First-principles data

Task: estimate the derived from HSE06, and from the study of a defect (r2SCAN+rVV10, against HSE06's band edges) result for an indium substitutional on tin in Ag₂PbAl₂Sn₃S₈ (P2₁/c).
Answer: energy separation between the dopant's acceptor level and the closer band edge 0.80 eV

Task: estimate the derived from HSE06, and from the study of a defect (r2SCAN+rVV10, against HSE06's band edges, with one trapped carrier's self-interaction removed) result for a sodium substitutional on cadmium in cadmium zinc selenide Cd₂ZnSe₃ (Pnma).
Answer: energy separation between the dopant's acceptor level and the closer band edge 0.32 eV

Task: estimate the derived from HSE06, and from the study of a defect (r2SCAN+rVV10, against HSE06's band edges) result for a lead substitutional on bismuth in alpha-Bi₂O₂(SeO₃) (Aem2).
Answer: energy separation between the dopant's acceptor level and the closer band edge 1.14 eV

Task: estimate the derived from HSE06, and from the study of a defect (r2SCAN, against HSE06's band edges, with one trapped carrier's self-interaction removed) result for a germanium substitutional on arsenic in CsAlAs₂SeS₄ (P1).
Answer: energy separation between the dopant's acceptor level and the closer band edge 1.26 eV

Task: estimate the derived from HSE06, and from the study of a defect (r2SCAN, against HSE06's band edges, with one trapped carrier's self-interaction removed) result for a beryllium substitutional on aluminum in chalcopyrite silver aluminium selenide.
Answer: energy separation between the dopant's acceptor level and the closer band edge 0.40 eV

Task: estimate the derived from HSE06, and from the study of a defect (r2SCAN, against HSE06's band edges, with one trapped carrier's self-interaction removed) result for a germanium substitutional on arsenic in CsAlAs₂Se₅ (P1).
Answer: energy separation between the dopant's acceptor level and the closer band edge 1.23 eV

Q: What does derived from HSE06, and from the study of a defect (r2SCAN+rVV10, against HSE06's band edges, with one trapped carrier's self-interaction removed) give for a tin substitutional on antimony in ordered CsSbTe₀.₅S₁.₅ (P1̄)?
A: The energy separation between the dopant's acceptor level and the closer band edge is 0.96 eV.

Task: estimate the derived from HSE06, and from the study of a defect (r2SCAN, against HSE06's band edges, with one trapped carrier's self-interaction removed) result for a lithium substitutional on magnesium in Mg₃B₂N₄ (P4₂/nnm).
Answer: energy separation between the dopant's acceptor level and the closer band edge 1.66 eV